Computed values

P segregated to the Σ3 (111)[1-10] symmetric tilt GB in body-centred cubic Mo, interstitial, 2.91 solute atoms per nm² by DFT-r2SCAN → closest P-Mo approach 2.27 Å, QTAIM (Bader) atomic charge of the P solute -1.07 e, segregation-induced normal expansion of the grain boundary, relative to the undecorated boundary 0.34 Å